Simulation summary

| compound | space group | system | functional | result |
|---|---|---|---|---|
| tetragonal AlInSrTe4 | P4/nbm | (100) surface, 12.4 Å slab | HSE12 | calculated min. direct gap 2.303 eV |
| orthorhombic SnTeS4 | Pmn21 | 2D sheet, 4-layer slab | LDA | calculated min. direct gap 1.008 eV |
| monoclinic SnPbSSe | Cm | (010) surface, 6.3 Å slab | HSE06 | calculated min. direct gap 1.229 eV |
| Pb2STe | R3m | (11-20) surface, 6.4 Å film | HSE06 | calculated min. direct gap 1.824 eV |
| trigonal Ga3InN2As2 | P3m1 | (11-20) surface, 7.2 Å slab | HSE06 | calculated min. direct gap 1.203 eV |
| orthorhombic AgYBaSe3 | Cmcm | - | HSE06 | calculated min. direct gap 2.392 eV |
| monoclinic Ba2SbSnP | P21/m | (010) surface, 4.6 Å slab | HSEsol | calculated min. direct gap 0.826 eV |
| trigonal ZnCdBeTe3 | P3m1 | (11-20) surface, 8.5 Å slab | mBEEF | calculated min. direct gap 2.278 eV |
| BaMgH4 | Cmcm | (110) surface, 11.8 Å film | PBEsol | calculated min. direct gap 1.953 eV |
| Cd5SSe3Te | R3m | (11-20) surface, 4.3 Å film | PBEsol+D3 | calculated min. direct gap 2.218 eV |
| orthorhombic MgCaSrAsSb | Cmc21 | (100) surface, 6.7 Å slab | BLYP | calculated min. direct gap 0.267 eV |
| triclinic AuLa3S6 | P-1 | (110) surface, 7.1 Å slab | EV93 | calculated min. direct gap 1.084 eV |
| monoclinic InBi3Sb2Te9 | Cm | - | r2SCAN+D3(BJ) | calculated min. direct gap 0.706 eV |
| orthorhombic Cu2LiKCl4 | I222 | (010) surface, 11.0 Å slab | HISS | calculated min. direct gap 4.801 eV |
| monoclinic Al2Si2O7 | P21/c | (010) surface, 4.7 Å slab | HSE06 | calculated min. direct gap 5.704 eV |
| rhombohedral SnPbPo2 | R-3m | - | HSE06 | calculated min. direct gap 0.219 eV |
| monoclinic Pb6S2SeTe3 | C2/m | (010) surface, 13.2 Å slab | HISS | calculated min. direct gap 1.687 eV |
| monoclinic Al5InAs6 | C2 | - | r²SCAN | calculated min. direct gap 1.854 eV |
| trigonal PbClI | P3m1 | 2D sheet, 4-layer slab | HSE06 | calculated min. direct gap 3.304 eV |
| monoclinic AuLaS2 | C2/m | - | HSE06 | calculated min. direct gap 2.588 eV |
| monoclinic Ga4NP2As | Cm | (010) surface, 3.7 Å slab | HSE12 | calculated min. direct gap 3.385 eV |
| rhombohedral ScSiSe3 | R-3 | - | HSE12 | calculated min. direct gap 2.458 eV; directionally averaged hole effective mass (harmonic mean) 1.757 m_e |
| monoclinic Pd2GeO6 | C2/m | 2D sheet, 2-layer slab | HSE06+D3(BJ) | calculated min. direct gap 3.312 eV |
| rhombohedral Al3Ga2As2Sb3 | R3m | (11-20) surface, 8.4 Å slab | HSE12s | calculated min. direct gap 1.770 eV |
| orthorhombic Bi2CdCa2 | Cmc21 | (100) surface, 7.1 Å slab | LDA | calculated min. direct gap 0.265 eV |
| RbAlSbH | R3m | (11-20) surface, 17.5 Å film | r2SCAN+SOC | calculated min. direct gap 1.631 eV |
| rhombohedral ordered CdS0.6Te0.4 | R3m | (11-20) surface, 4.3 Å slab | HSE06 | calculated min. direct gap 2.896 eV |
| orthorhombic ordered Mg0.5Zn0.5S | Pmc21 | (010) surface, 20.3 Å slab | HSE06 | calculated min. direct gap 3.795 eV |
| monoclinic AlIn4As3Sb2 | Cm | (010) surface, 6.5 Å slab | LDA | calculated min. direct gap 0.639 eV |
| lead hexafluorozirconate (PbZrF6) | - | (110)-oriented slab, ~9 Å thick, outermost F replaced by Cl | r²SCAN | calculated min. direct gap 4.634 eV |
| Ba2H3I | P-3m1 | (11-20) surface, 4.4 Å film | HSE06 | calculated min. direct gap 3.993 eV |
| Cd3S2Te | Imm2 | - | HSE06 | calculated min. direct gap 1.386 eV |